crystal  space group  theory  result
tetragonal Bi2BrO4Y  P4/mmm  DFT-r2SCAN  mean Bader charge on yttrium atoms 2.29 e; mean Bader charge on bismuth atoms 1.87 e; mean Bader charge on oxygen atoms -1.32 e; mean Bader charge on bromine atoms -0.72 e
rhombohedral Ga12Pd6Sr  R-3m  DFT-r2SCAN  Pd 4d orbital occupancy per atom 9.2; palladium 4d band centre (filled states only, Fermi level at zero) -3.85 eV; Ga 4s orbital occupancy per atom 1.1; gallium 4s band centre (filled states only, Fermi level at zero) -6.57 eV; Ga 4p orbital occupancy per atom 2.1; gallium 4p band centre (filled states only, Fermi level at zero) -3.73 eV
rhombohedral BaCa2O8P2  R-3  DFT-r2SCAN  Vzz at the Ba nucleus -16.3 ×10²¹ V/m²; EFG asymmetry (Ba) 0.00; magnitude of the Ba quadrupole coupling constant 92.7 MHz; highest nuclear quadrupole resonance frequency of barium 46.4 MHz; Vzz at the Ca nucleus 1.01 ×10²¹ V/m²; EFG asymmetry (Ca) 0.00
tetragonal Ba2LaO6Te  I4/m  DFT-r2SCAN  plasma energy 1.91 eV; RMS Fermi velocity 2.93 ×10⁵ m/s; resistivity–mean free path product (ρλ) 41.4 ×10⁻¹⁶ Ω m²; ωp,min 1.86 eV; maximum plasma frequency 2.01 eV; product of resistivity and electron mean free path along the most favourable axis 35.9 ×10⁻¹⁶ Ω m²
hexagonal ordered CeI1.5Cl1.5  P-6  r2SCAN+U  average volume per atom 32 Å^3/atom
tetragonal Ba2Cu  I4/mmm  r2SCAN+rVV10  Ba 5d partial density of states at the Fermi level per eV per Ba atom 0.83; Cu 3d partial density of states at the Fermi level per eV per Cu atom 0.058
trigonal MgNpO6Pt  P-31c  DFT-r2SCAN  mean Bader atomic volume of magnesium 4.9 Å^3; mean Bader atomic volume of platinum 12.3 Å^3; mean Bader atomic volume of neptunium 13.8 Å^3; mean Bader atomic volume of oxygen 12.8 Å^3
monoclinic Cu3La4MoO12  P2_1/m  r2SCAN shifted to the HSE06 gap  lowest photon energy with direct absorption coefficient α_dir ≥ 1 μm⁻¹ 3.14 eV; calculated E_onset − Eg 0.14 eV; lowest photon energy with direct absorption coefficient α_dir ≥ 10 μm⁻¹ 3.31 eV; direct contribution to the absorption coefficient at 589 nm 0.00 per μm; maximum theoretical PV efficiency for a 0.5-micrometer-thick absorber (direct absorption only) 3.4 %